Calculated properties

DFT (PBEsol) predicts that interstitial N ($\mathrm{N_{i}}$) diffusion in Ir (path: the lowest for long-range travel) (remark: this method missed its lab check) has a migration volume (positive if pressure raises the barrier) of 0.5 Å^3, a biaxial strain sensitivity of the activation energy for migration, (111) plane, tension positive, signed minimum over orientations of -164 meV/%, a rate of change of the diffusion barrier with equibiaxial tensile strain in the (111) plane, highest value over orientations of 31 meV/% and a strain sensitivity of the diffusion (migration) barrier, ∂E$_{m}$/∂ε, uniaxial stress along [100], tension positive of -5 meV/%. r2SCAN meta-GGA gives P migration by the vacancy mechanism in 4H-SiC (P63mc) (path: the lowest for long-range travel within one plane, on Si's site, paired with a vacancy of Si, charge +1) (remark: a change of spin could lower the barrier; a rival form or path lies close; not checked against measurements) a migration volume (positive if pressure raises the barrier) of 12.5 Å^3, a biaxial strain sensitivity of the activation energy for migration, (001) plane, tension positive of -182 meV/%, a min. dE_m/dε over orientations (uniaxial stress ∥ [100], tensile ε > 0) of -132 meV/% and a (∂E$_{m}$/∂ε)_max over orientations, uniaxial stress along [100], tension positive of 45 meV/%. HSE06 hybrid DFT predicts that Ni migration by the interstitial mechanism in diamond cubic Si (Fd-3m) (path: the lowest for long-range travel, charge 0) (remark: a rival form or path lies close; the same calculation in r2SCAN missed its lab check) has a migration volume (positive if pressure raises the barrier) of -3.9 Å^3, a biaxial strain sensitivity of the activation energy for migration, (001) plane, tension positive, signed minimum over orientations of 29 meV/%, a rate of change of the diffusion barrier with equibiaxial tensile strain in the (001) plane, highest value over orientations of 34 meV/%, a min. dE_m/dε over orientations (uniaxial stress ∥ [110], tensile ε > 0) of 10 meV/% and a (∂E$_{m}$/∂ε)_max over orientations, uniaxial stress along [110], tension positive of 22 meV/%. r2SCAN meta-GGA predicts that interstitial B ($\mathrm{B_{i}}$) diffusion in monoclinic ZrO$_{2}$ (P2$_{1}$/c, monoclinic) (path: the lowest for long-range travel along one line, charge +3) (remark: a rival form or path lies close; not checked against measurements) has a migration volume (positive if pressure raises the barrier) of -8.1 Å^3, a biaxial strain sensitivity of the activation energy for migration, (001) plane, tension positive of -107 meV/% and a strain sensitivity of the diffusion (migration) barrier, ∂E$_{m}$/∂ε, uniaxial stress along [100], tension positive of 56 meV/%. r2SCAN meta-GGA predicts that interstitial Zn ($\mathrm{Zn_{i}}$) diffusion in monoclinic ordered Hf$_{0.5}$Zr$_{0.5}$O$_{2}$ (Pc, monoclinic) (an ordered alloy, path: the lowest for long-range travel along one line, charge +2) (remark: a rival form or path lies close; not checked against measurements) has a migration volume (positive if pressure raises the barrier) of 1.2 Å^3, a biaxial strain sensitivity of the activation energy for migration, (001) plane, tension positive of -39 meV/% and a strain sensitivity of the diffusion (migration) barrier, ∂E$_{m}$/∂ε, uniaxial stress along [100], tension positive of -39 meV/%. HSE06 hybrid DFT predicts that $\mathrm{V_{In}}$-mediated $\mathrm{Mg_{In}}$ diffusion in bixbyite In$_{2}$O$_{3}$ (Ia-3, cubic) (path: the lowest for long-range travel, charge -4) (remark: the pair may not be bound; a rival form or path lies close; not checked against measurements) has a migration volume (positive if pressure raises the barrier) of 3.7 Å^3, a biaxial strain sensitivity of the activation energy for migration, (001) plane, tension positive, signed minimum over orientations of -119 meV/%, a rate of change of the diffusion barrier with equibiaxial tensile strain in the (001) plane, highest value over orientations of 105 meV/%, a min. dE_m/dε over orientations (uniaxial stress ∥ [110], tensile ε > 0) of -89 meV/% and a (∂E$_{m}$/∂ε)_max over orientations, uniaxial stress along [110], tension positive of 76 meV/%. HSE06 hybrid DFT predicts that $\mathrm{V_{Ge}}$-mediated $\mathrm{Se_{Ge}}$ diffusion in Ge (path: the lowest for long-range travel, charge -2) (remark: the same calculation in r2SCAN missed its lab check) has a migration volume (positive if pressure raises the barrier) of -3.1 Å^3, a biaxial strain sensitivity of the activation energy for migration, (001) plane, tension positive, signed minimum over orientations of 11 meV/%, a rate of change of the diffusion barrier with equibiaxial tensile strain in the (001) plane, highest value over orientations of 28 meV/%, a min. dE_m/dε over orientations (uniaxial stress ∥ [110], tensile ε > 0) of -21 meV/% and a (∂E$_{m}$/∂ε)_max over orientations, uniaxial stress along [110], tension positive of 36 meV/%. r2SCAN meta-GGA predicts that $\mathrm{V_{Cu}}$-mediated $\mathrm{Al_{Cu}}$ diffusion in Cu (path: the lowest for long-range travel) (remark: a rival form or path lies close; the same calculation in PBEsol missed its lab check) has a migration volume (positive if pressure raises the barrier) of 1.7 Å^3, a biaxial strain sensitivity of the activation energy for migration, (111) plane, tension positive, signed minimum over orientations of -24 meV/%, a rate of change of the diffusion barrier with equibiaxial tensile strain in the (111) plane, highest value over orientations of -20 meV/%, a min. dE_m/dε over orientations (uniaxial stress ∥ [100], tensile ε > 0) of -60 meV/% and a (∂E$_{m}$/∂ε)_max over orientations, uniaxial stress along [100], tension positive of 27 meV/%.